DFT results

[LDA] Pd4Si4Y3 (space group Immm, #71), compare: mixture: DFT-LDA atomic volume = 16.93 Å³/atom, formation energy in the local density approximation = -1.043 eV atom⁻¹
[LDA] F4HgTaTi4 (space group R3m, #160), compare: mixture: DFT-LDA atomic volume = 14.38 Å³/atom, formation energy in the local density approximation = -1.900 eV atom⁻¹
[LDA] GdO(OH) (space group Pmn21), compare: structure: DFT-LDA atomic volume = 10.74 Å³/atom, formation energy in the local density approximation = -2.871 eV atom⁻¹, maximum local magnetic moment (LDA) = 6.77 μ_B
[LDA] Ba2C6FeN6 (space group P-3, #147), compare: mixture: DFT-LDA atomic volume = 14.03 Å³/atom, formation energy in the local density approximation = -0.421 eV atom⁻¹